According to r²SCAN, the point defect Nb_U in UCs2O4 in I4/mmm, No. 139 (1/5 substitution) has a substitutional energy of 4.9 eV.
At the r²SCAN level, Co2Ir3Ru2 in C2/m, No. 12 shows a unit cell dimension a of 8.805 Å, a b lattice parameter of 2.677 Å, a unit cell dimension c of 7.873 Å, a crystal density of 16.11 g/cc, an avg. NN distance r_NN of 2.588 Å and a lattice angle β of the conventional cell of 95.15 deg.